DFT results

According to PET-MAD-S 1.6+D3(BJ) (machine-learned potential), Ba2ZnSeO6 (space group Fm-3m, cubic) (-1.2% biaxial strain in the (001) plane) has a lowest optical phonon at the zone centre (negative if imaginary) of 90.76 cm⁻¹. According to r²SCAN, Ag2CdVTe4 (space group I-42m, tetragonal) has a lowest optical phonon at the zone centre (negative if imaginary) of 32.73 cm⁻¹. According to PBEsol, AgScSiSe4 (space group I-4, tetragonal) has a lowest optical phonon at the zone centre (negative if imaginary) of 41.18 cm⁻¹, a mean electronic relative permittivity of 8.227 and a long-wavelength refractive index (mean over directions) of 2.868. At the PBEsol level, Ta4Pd5Pt (space group Cmmm, orthorhombic) shows a lowest optical phonon at the zone centre (negative if imaginary) of 81.15 cm⁻¹. At the HSE06 level, NbMo4Pt2Ru (space group P-4m2) shows a lowest optical phonon at the zone centre (negative if imaginary) of 99.61 cm⁻¹. At the PET-MAD-S 1.6 (machine-learned potential) level, La4Lu (space group R-3m) (at 2 GPa) shows a lowest optical phonon at the zone centre (negative if imaginary) of -29.41 cm⁻¹. At the GFN1-xTB (tight binding) level, Ga2AlP2As (space group P3m1, trigonal) shows a lowest optical phonon at the zone centre (negative if imaginary) of 56.71 cm⁻¹. According to HISS, Ni6SiSb (space group P4/mmm) has a lowest optical phonon at the zone centre (negative if imaginary) of 123.2 cm⁻¹.